First-principles data

ZrNiGa₂ (space group I4mm), (110) slab, terminated by half a plane of Ni₂Ga₄ over Zr | DFT-r2SCAN | Δz of surface Ni (positive away from the slab center) -0.42 Å
CuBSeS (space group I2₁2₁2₁), (012) slab, terminated by S over Cu₂B₂Se₂ | DFT-r2SCAN | Δz of surface S (positive away from the slab center) 0.15 Å